Computed values

Within r²SCAN+rVV10 shifted to the HSE06 gap, sodium stannate trihydrate (Na2Sn(OH)6) in R-3 is found to have a photon energy hν at the 1 per micron onset of direct absorption of 5.62 eV, a theoretical excess of the optical onset over the energy gap of 0.17 eV, a photon energy hν at the 10 per micron onset of direct absorption of 6.41 eV, an α_dir(589 nm) of 0.00 per μm and an ideal solar conversion efficiency of a 0.5 micron thick PV cell without phonon-assisted absorption of 0.0 %.
alpha-Cu2P2O7 in C2/c was studied in r²SCAN shifted to the HSE06 gap, where its photon energy hν at the 1 per micron onset of direct absorption equals 4.35 eV, its theoretical excess of the optical onset over the energy gap equals 0.02 eV, its photon energy hν at the 10 per micron onset of direct absorption equals 4.70 eV, its α_dir(589 nm) equals 0.00 per μm and its ideal solar conversion efficiency of a 0.5 micron thick PV cell without phonon-assisted absorption equals 0.0 %.
calcium azide (Ca(N3)2) in Fddd was studied in r²SCAN shifted to the HSE06 gap, where its photon energy hν at the 1 per micron onset of direct absorption equals 5.31 eV, its theoretical excess of the optical onset over the energy gap equals 0.54 eV, its photon energy hν at the 10 per micron onset of direct absorption equals 5.41 eV, its α_dir(589 nm) equals 0.00 per μm and its ideal solar conversion efficiency of a 0.5 micron thick PV cell without phonon-assisted absorption equals 0.0 %.
Within r²SCAN shifted to the HSE06 gap, PdNaRb2F6 in I4/mmm is found to have a photon energy hν at the 1 per micron onset of direct absorption of 3.30 eV, a theoretical excess of the optical onset over the energy gap of 0.61 eV, a photon energy hν at the 10 per micron onset of direct absorption of 3.51 eV, an α_dir(589 nm) of 0.00 per μm and an ideal solar conversion efficiency of a 0.5 micron thick PV cell without phonon-assisted absorption of 1.8 %.
Within r²SCAN+U shifted to the HSE06 gap, Ni5ZrO10B2 in Pmc21 is found to have a photon energy hν at the 1 per micron onset of direct absorption of 3.64 eV, a theoretical excess of the optical onset over the energy gap of 0.68 eV, a photon energy hν at the 10 per micron onset of direct absorption of 4.17 eV, an α_dir(589 nm) of 0.00 per μm and an ideal solar conversion efficiency of a 0.5 micron thick PV cell without phonon-assisted absorption of 0.7 %.
Within r²SCAN shifted to the HSE06 gap, KCsSiF6 in P312 is found to have a photon energy hν at the 1 per micron onset of direct absorption of 9.18 eV, a theoretical excess of the optical onset over the energy gap of 0.75 eV, a photon energy hν at the 10 per micron onset of direct absorption of 11.15 eV, an α_dir(589 nm) of 0.00 per μm and an ideal solar conversion efficiency of a 0.5 micron thick PV cell without phonon-assisted absorption of 0.0 %.
C13H22O3 in P21 was studied in r²SCAN+rVV10 shifted to the HSE06 gap, where its photon energy hν at the 1 per micron onset of direct absorption equals 6.40 eV, its theoretical excess of the optical onset over the energy gap equals 0.04 eV, its photon energy hν at the 10 per micron onset of direct absorption equals 7.39 eV, its α_dir(589 nm) equals 0.00 per μm and its ideal solar conversion efficiency of a 0.5 micron thick PV cell without phonon-assisted absorption equals 0.0 %.
Within r²SCAN shifted to the HSE06 gap, Na2B2S5 in Pnma is found to have a photon energy hν at the 1 per micron onset of direct absorption of 3.93 eV, a theoretical excess of the optical onset over the energy gap of 0.22 eV, a photon energy hν at the 10 per micron onset of direct absorption of 4.15 eV, an α_dir(589 nm) of 0.00 per μm and an ideal solar conversion efficiency of a 0.5 micron thick PV cell without phonon-assisted absorption of 0.1 %.
Li3Pr2B3O9 in P21/c was studied in r²SCAN shifted to the HSE06 gap (remark: 4f levels left out), where its photon energy hν at the 1 per micron onset of direct absorption equals 6.64 eV, its theoretical excess of the optical onset over the energy gap equals 0.22 eV, its photon energy hν at the 10 per micron onset of direct absorption equals 7.47 eV, its α_dir(589 nm) equals 0.00 per μm and its ideal solar conversion efficiency of a 0.5 micron thick PV cell without phonon-assisted absorption equals 0.0 %.
Pb2SnF8 in C2/m was studied in r²SCAN shifted to the HSE06 gap, where its photon energy hν at the 1 per micron onset of direct absorption equals 5.69 eV, its theoretical excess of the optical onset over the energy gap equals 0.25 eV, its photon energy hν at the 10 per micron onset of direct absorption equals 5.97 eV, its α_dir(589 nm) equals 0.00 per μm and its ideal solar conversion efficiency of a 0.5 micron thick PV cell without phonon-assisted absorption equals 0.0 %.
Within r²SCAN shifted to the HSE06 gap, Bi2Ti2O7 in C2/m is found to have a photon energy hν at the 1 per micron onset of direct absorption of 4.21 eV, a theoretical excess of the optical onset over the energy gap of 0.35 eV, a photon energy hν at the 10 per micron onset of direct absorption of 4.34 eV, an α_dir(589 nm) of 0.00 per μm and an ideal solar conversion efficiency of a 0.5 micron thick PV cell without phonon-assisted absorption of 0.0 %.
barium carbonate (BaCO3) in C2/m was studied in r²SCAN shifted to the HSE06 gap, where its photon energy hν at the 1 per micron onset of direct absorption equals 7.19 eV, its theoretical excess of the optical onset over the energy gap equals 1.16 eV, its photon energy hν at the 10 per micron onset of direct absorption equals 7.69 eV, its α_dir(589 nm) equals 0.00 per μm and its ideal solar conversion efficiency of a 0.5 micron thick PV cell without phonon-assisted absorption equals 0.0 %.
Within r²SCAN shifted to the HSE06 gap, MgSr2O2Cl2 in I4/mmm is found to have a photon energy hν at the 1 per micron onset of direct absorption of 6.11 eV, a theoretical excess of the optical onset over the energy gap of 0.80 eV, a photon energy hν at the 10 per micron onset of direct absorption of 7.21 eV, an α_dir(589 nm) of 0.00 per μm and an ideal solar conversion efficiency of a 0.5 micron thick PV cell without phonon-assisted absorption of 0.0 %.
Nb2HoCs3O8 in P-3m1 was studied in r²SCAN shifted to the HSE06 gap (remark: 4f levels left out), where its photon energy hν at the 1 per micron onset of direct absorption equals 6.13 eV, its theoretical excess of the optical onset over the energy gap equals 0.13 eV, its photon energy hν at the 10 per micron onset of direct absorption equals 6.53 eV, its α_dir(589 nm) equals 0.00 per μm and its ideal solar conversion efficiency of a 0.5 micron thick PV cell without phonon-assisted absorption equals 0.0 %.
Within r²SCAN shifted to the HSE06 gap, AlScCu2O4 in P-3m1 is found to have a photon energy hν at the 1 per micron onset of direct absorption of 3.64 eV, a theoretical excess of the optical onset over the energy gap of 0.24 eV, a photon energy hν at the 10 per micron onset of direct absorption of 3.66 eV, an α_dir(589 nm) of 0.00 per μm and an ideal solar conversion efficiency of a 0.5 micron thick PV cell without phonon-assisted absorption of 0.7 %.
Within r²SCAN shifted to the HSE06 gap, NdBaNaSi3O9 in P212121 (remark: 4f levels left out) is found to have a photon energy hν at the 1 per micron onset of direct absorption of 7.20 eV, a theoretical excess of the optical onset over the energy gap of 0.57 eV, a photon energy hν at the 10 per micron onset of direct absorption of 7.80 eV, an α_dir(589 nm) of 0.00 per μm and an ideal solar conversion efficiency of a 0.5 micron thick PV cell without phonon-assisted absorption of 0.0 %.
Within r²SCAN+rVV10 shifted to the HSE06 gap, Fr2KBr3 in P-3m1 is found to have a photon energy hν at the 1 per micron onset of direct absorption of 5.14 eV, a theoretical excess of the optical onset over the energy gap of 0.05 eV, a photon energy hν at the 10 per micron onset of direct absorption of 6.07 eV, an α_dir(589 nm) of 0.00 per μm and an ideal solar conversion efficiency of a 0.5 micron thick PV cell without phonon-assisted absorption of 0.0 %.
Within r²SCAN shifted to the HSE06 gap, silver tetrafluoroborate (AgBF4) in Pnma is found to have a photon energy hν at the 1 per micron onset of direct absorption of 6.44 eV, a theoretical excess of the optical onset over the energy gap of 1.09 eV, a photon energy hν at the 10 per micron onset of direct absorption of 9.02 eV, an α_dir(589 nm) of 0.00 per μm and an ideal solar conversion efficiency of a 0.5 micron thick PV cell without phonon-assisted absorption of 0.0 %.
Li2VCO7P in P21 was studied in r²SCAN+U shifted to the HSE06 gap, where its photon energy hν at the 1 per micron onset of direct absorption equals 3.52 eV, its theoretical excess of the optical onset over the energy gap equals 0.11 eV, its photon energy hν at the 10 per micron onset of direct absorption equals 5.46 eV, its α_dir(589 nm) equals 0.00 per μm and its ideal solar conversion efficiency of a 0.5 micron thick PV cell without phonon-assisted absorption equals 1.1 %.
Sr2(CN2)Cl2 in C2/m was studied in r²SCAN shifted to the HSE06 gap, where its photon energy hν at the 1 per micron onset of direct absorption equals 6.01 eV, its theoretical excess of the optical onset over the energy gap equals 0.54 eV, its photon energy hν at the 10 per micron onset of direct absorption equals 6.06 eV, its α_dir(589 nm) equals 0.00 per μm and its ideal solar conversion efficiency of a 0.5 micron thick PV cell without phonon-assisted absorption equals 0.0 %.
Hf2LaF11 in Ibam was studied in r²SCAN shifted to the HSE06 gap, where its photon energy hν at the 1 per micron onset of direct absorption equals 9.22 eV, its theoretical excess of the optical onset over the energy gap equals 0.21 eV, its photon energy hν at the 10 per micron onset of direct absorption equals 9.46 eV, its α_dir(589 nm) equals 0.00 per μm and its ideal solar conversion efficiency of a 0.5 micron thick PV cell without phonon-assisted absorption equals 0.0 %.
C5H3Ag2N3O5 in P21/c was studied in r²SCAN+rVV10 shifted to the HSE06 gap, where its photon energy hν at the 1 per micron onset of direct absorption equals 3.07 eV, its theoretical excess of the optical onset over the energy gap equals 0.04 eV, its photon energy hν at the 10 per micron onset of direct absorption equals 4.17 eV, its α_dir(589 nm) equals 0.00 per μm and its ideal solar conversion efficiency of a 0.5 micron thick PV cell without phonon-assisted absorption equals 3.1 %.
Within r²SCAN shifted to the HSE06 gap, Cd3PtO8B2 in C2/m is found to have a photon energy hν at the 1 per micron onset of direct absorption of 3.80 eV, a theoretical excess of the optical onset over the energy gap of 0.42 eV, a photon energy hν at the 10 per micron onset of direct absorption of 4.39 eV, an α_dir(589 nm) of 0.00 per μm and an ideal solar conversion efficiency of a 0.5 micron thick PV cell without phonon-assisted absorption of 0.5 %.
C15H14BrNO4 in P1 was studied in r²SCAN+rVV10 shifted to the HSE06 gap, where its photon energy hν at the 1 per micron onset of direct absorption equals 5.62 eV, its theoretical excess of the optical onset over the energy gap equals 0.01 eV, its photon energy hν at the 10 per micron onset of direct absorption equals 5.79 eV, its α_dir(589 nm) equals 0.00 per μm and its ideal solar conversion efficiency of a 0.5 micron thick PV cell without phonon-assisted absorption equals 0.0 %.